Computed values

Calculations on a phosphorus atom occupying a nitrogen lattice site (next to 3 Al and 1 Ga) in trigonal AlGaN2 [P3m1] (1 in 18) with DFT (PBEsol) yield an a-axis length of 3.186 Å, a unit-cell parameter c of 5.163 Å, an average distance from the dopant site to its 4 nearest neighbors of 2.212 Å and a relative change in volume per atom of 3.891 %. Calculations on the (010) surface of monoclinic barium diselenide (BaSe2) [C2/c] (9.6 Å film) with HSE06@PBE yield a theoretical VBM–CBM gap of 1.80 eV. Calculations on an oxygen atom occupying a nitrogen lattice site (site 2 of 2) in rhombohedral Zr4CN3 [R-3m] (8.33% O) with DFT (PBEsol) (remark: doubtful: the k-mesh, or the interpolation on it, may be too coarse) yield a density of electronic states g(E) within roughly 0.4 eV on either side of the Fermi level of 0.289 states/eV per atom. Calculations on orthorhombic HFeSe2 [Pnma] with DFT (PBEsol) yield an a-axis length of 11.93 Å, a lattice constant b of 3.520 Å, a unit-cell parameter c of 5.427 Å, a density ρ of 6.262 g/cc, an average nearest-neighbor distance ⟨dNN⟩ of 1.869 Å and a min. internuclear distance of 1.618 Å. With DFT (PBE), we obtain for a (001) film of ScSb (about 12 Å thick, with Y for the outermost Sc) a density of electronic states g(E) within roughly 0.2 eV on either side of the Fermi level of 0.195 states/eV per atom. Calculations on rhombohedral Hf2CH(10-10) [R-3m] (5.7 Å film) with DFT-LDA (remark: doubtful: it includes the strain energy of another functional's geometry) yield a surface energy σ of 3.24 J/m^2. Calculations on a neutral oxygen vacancy defect (site 3 of 6) in orthorhombic Zr3HfO8 [Pmm2] (24-atom cell) with DFT (PBE) yield a maximum host-atom displacement Δr_max of 0.108 Å. Calculations on monoclinic SnPb2S2Se(010) [Cm] (6.4 Å film) with PBE0@PBE yield an EA of 3.36 eV. Calculations on orthorhombic TiVO4 [Cmmm] with SevenNet-0 (machine-learned potential) yield a mean atomic volume of 10.5 Å3/atom. With DFT (PBE), we obtain for monoclinic VMn2PO7 [Cm] a highest spin magnetic moment among all atomic sites of 3.900 μB and an E_mix (ref. Mn2V2O7 and Mn2P2O7, both C2/m) of -16.32 meV atom⁻¹. With DFT-LDA, we obtain for a fluorine atom occupying an oxygen lattice site (6-fold site) in tetragonal RuHfSr2O6 [I4/m] (4.17% F) an a-axis length of 5.565 Å, a unit-cell parameter c of 8.005 Å, an average distance from the dopant site to its 2 nearest neighbors of 2.091 Å and a relative change in volume per atom of 0.555 %. With DFT (PBEsol), we obtain for monoclinic TiZr2Si3O12 [P2] a formation energy of -3.02 eV per atom. With optB88-vdW, we obtain for rhombohedral antimony trisulfide (Sb2S3) [R-3m] (remark: doubtful: the gap is so narrow that the bands may be inverted) a directional harmonic mean hole mass ⟨1/mh*⟩⁻¹ of 0.214 mₑ. Calculations on orthorhombic AlNiLaSb [Pmn2_1] with SevenNet-l3i5 (machine-learned potential) (remark: without LO-TO splitting) yield a highest Γ-point phonon frequency of 332 1/cm. Calculations on InGaSc2O6 [R3] with MACE-MPA-0 (machine-learned potential) yield a formation energy of -2.74 eV per atom. Calculations on MgZnSc4Se8 [F-43m] with DFT (PBEsol) yield a mean atomic volume of 23.8 Å3/atom.